DFT results

[r2SCAN meta-GGA] LaCuSnS3 (lanthanum copper tin sulfide) (space group Pnma, no. 62): electron effective mass along the a axis = 0.25 mₑ, b-axis electron effective mass = 0.25 mₑ, me* along c = 31 mₑ
[r2SCAN+rVV10] Nd2H2I3Br (space group P3m1, no. 156): in-plane (ab) electron effective mass = 1.4 mₑ, me* along c = 0.71 mₑ
[r2SCAN meta-GGA] AgS2O6F2 (silver(II) fluorosulfate) (space group P21/c, no. 14): b-axis electron effective mass = 5.8 mₑ, me* along c = 7.2 mₑ
[r2SCAN+rVV10] CsAgLaBr5 (cesium silver lanthanum bromide) (space group C2/c, no. 15): effective mass mn* for electrons 8° away from [101] = 14 mₑ, b-axis electron effective mass = 24 mₑ, effective mass mn* for electrons 17° away from [10−1] = 25 mₑ